Calculated properties

CsNpBr₆ (space group C2/c) was studied in r²SCAN+rVV10, where its minimum Np–Br interatomic distance equals 2.68 Å and its minimum Cs–Br interatomic distance equals 3.74 Å.